Simulation summary

At the DFT (PBEsol) level, a neutral vacancy on the silver sublattice in Sn3Ag2Se8 in C2/m, #12 (26-atom simulation cell) shows a mean outward NN displacement Δr around the defect of -0.058 Å and a maximum host-atom displacement of 0.949 Å.